YRhGa4Al (P4/mmm) | DFT (r2SCAN) | unscreened Drude plasma frequency ħω_p: 5.24 eV | smallest principal Drude plasma energy ħω_p: 4.44 eV | lowest plasmon energy: 14.62 eV | solar absorptance αs (opaque): 40 % | luminous transmittance of a 10 nm thick film: 21 % | hyperbolic bandwidth: 0.00 eV
Sc2AuAl (P4/mmm) | DFT (r2SCAN) | unscreened Drude plasma frequency ħω_p: 3.85 eV | smallest principal Drude plasma energy ħω_p: 3.61 eV | lowest plasmon energy: 12.57 eV | solar absorptance αs (opaque): 46 % | luminous transmittance of a 10 nm thick film: 31 % | hyperbolic bandwidth: 0.00 eV
La2PtSi3 (Fmmm) | DFT (r2SCAN) | unscreened Drude plasma frequency ħω_p: 2.76 eV | smallest principal Drude plasma energy ħω_p: 2.54 eV | lowest plasmon energy: 14.29 eV | solar absorptance αs (opaque): 53 % | luminous transmittance of a 10 nm thick film: 27 % | hyperbolic bandwidth: 0.00 eV
Y3Te2Se2 (C2/m) | r2SCAN+rVV10 | unscreened Drude plasma frequency ħω_p: 3.12 eV | smallest principal Drude plasma energy ħω_p: 2.63 eV | lowest plasmon energy: 1.35 eV | width of the transparent region above the plasmon frequency: 0.93 eV | solar absorptance αs (opaque): 69 % | luminous transmittance of a 10 nm thick film: 74 %